{"compound": "AlGa3Sb4", "space_group": "P-43m", "method": "DFT-PBEsol", "formation energy from the elements [eV per atom]": -0.11}